Simulation summary

| Compound | Functional | Work of interfacial separation [J m⁻²] | Closest atomic contact across the interface [Å] | Interface dipole potential step ΔV [eV] |
|---|---|---|---|---|
| InSe(0001) (P63/mmc) with a trigonal SrZn2As2(0001) overlayer | r²SCAN+rVV10 | 0.48 | 2.70 | 0.15 |